Calculated properties

PBEsol gives B1 YSb (geometry optimized at the r²SCAN level) (remark: without dispersion, so weakly bound layers or chains may lie too far apart) a ballistic conductance per unit area across the (001) plane of 0.130 ×10¹⁵ S/m², a ballistic conductance per unit area across the (110) plane of 0.134 ×10¹⁵ S/m² and a ballistic conductance per unit area across the (111) plane of 0.137 ×10¹⁵ S/m².
r2SCAN-D4//ωB97X-D3(BJ) predicts that an intermediate of the gas-phase ligand exchange NbCl5 + AlH3 → NbHCl4 + AlH2Cl (singlet, with both the old and the new bonds) (remark: not checked against measurements) has an enthalpy relative to the separated reactants at 298 K of -128.0 kJ mol⁻¹.
PBEsol on r2SCAN+rVV10 geometries gives TiO₂ in the rutile structure with Ge occupying 1 of the Ti sites in 8 formula units (C2/m film in (001) orientation, epitaxial strain η = 0%, ideal rutile axes labeled so that a ≤ b) (remark: not checked against measurements) a mean O Born charge Z* parallel to a of -2.95 e, an average Z*bb(O) of -2.95 e and a mean cc component of the Born effective charge tensor of O of -3.56 e.
r2SCAN+rVV10 gives a free-standing (001) film of 7 cation layers cut from polar orthorhombic (Pca21) HfO2 (polar axis c, bare, faces named by its polarization as cut) (remark: not checked against measurements; the film left that phase as it relaxed, and what it became depends on the search) a ⟨dM–O⟩ for μ_2-O at the negative polar surface of 2.01 Å, a mean Bader charge on O atoms coordinated to 2 cations on the negatively poled surface of -1.27 e, a ⟨dM–O⟩ for μ_3-O at the negative polar surface of 2.08 Å and a mean Bader charge on O atoms coordinated to 3 cations on the negatively poled surface of -1.31 e.
ωB97M-V//r2SCAN+rVV10 predicts that the reaction O-HfCl3* + H2O + H2O → O-HfCl2(OH)* + HCl + H2O (co-reactant's ligand exchange; following O-H* + HfCl4 → O-HfCl3* + HCl; the grafted Hf is bonded to one O and one OH of the surface) on α-cristobalite SiO2(101) with 4.9 single silanols per nm² (1.63 nm² cell) (remark: not checked against measurements) has an E_coads of both molecules before reaction, negative = bound of -1.82 eV, an energy of reaction between isolated reactants and isolated products of 0.24 eV, a reaction energy to the adsorbed product state, referenced to the separated reactants, before desorption of -0.43 eV and a combined desorption energy of both gas-phase products of 0.67 eV.
PBEsol ΔSCF on r2SCAN+rVV10 geometries gives a surface Rh atom (bonded to 9 Rh, and to O of the adsorbate; 0.1 Å above the adsorbate-free surface's top heavy atom) beside intact adsorbed acetic acid on clean (111) surface of rhodium (coverage = 1.01/nm2) a binding energy of the Rh 3d5/2 photoemission line (zero at the Fermi level, calibrated using one measured line) of 307.07 eV and a ΔEB(Rh 3d5/2) relative to the substrate line of -0.14 eV.
LAK on r2SCAN geometries gives a Ga atom (bonded to 4 O; 2.75 Å from the defect) at interstitial H (charge -1; as H on metal; nearest metals Zn at 1.8 Å, In at 1.9 Å, Zn at 2.7 Å, Ga at 2.7 Å and In at 2.8 Å) in amorphous InGaZnO4 of low density (5.24 g/cm³) (remark: such values missed their lab check; a learned potential made the glass; usually not the lowest form at this charge; includes a lasting rearrangement of the glass) a ⁷¹Ga C_Q of 19.1 MHz.
HISS gives (N₂)_i in a-InGaO (In:Ga = 1:5) (EF = E_CBM, with respect to N₂(g)) (remark: a learned potential made the glass; not checked against measurements; without dispersion) a SD of E_f over sites next to voids (q = 0) of 0.37 eV.
r²SCAN gives wurtzite AlN with Lu on 16.7% of the cation sites ((0001) film at -2% biaxial strain, one quasi-random Al40Lu8N48 cell) (remark: not checked against measurements) an a-axis lattice constant of 3.147 Å and a lattice constant c of 5.137 Å.
r²SCAN gives Ir_Al in B2 NiAl (remark: not checked against measurements) an elastic dipole P, with Pij = P δij (positive for expansion of the host) of 2.0 eV.
transition-state theory on PBEsol gives a single Ru adatom on the Cu(100) surface whose outermost layer is one-quarter Cr (remark: not checked against measurements; a lower route may have been missed; a lower site may have been missed; functionals disagree on its spin; the added element's arrangement is assumed; the prefactor is assumed, and may be tenfold off) an exchange rate per path with a surface atom at 25 °C of 0.049 s⁻¹, an exchange rate per path with a surface atom at 100 °C of 31 s⁻¹, an exchange rate per path with a surface atom at 250 °C of 48000 s⁻¹ and an exchange rate per path with a surface atom at 400 °C of 2.9e+06 s⁻¹.
PBE0-D3(BJ)//ωB97X-D3(BJ) predicts that the gas-phase dissociative ionization e⁻ + GeCl(NMe2) → GeCl⁺ + NMe2 + 2 e⁻ (remark: not checked against measurements) has a thermochemical threshold at 0 K of 10.64 eV.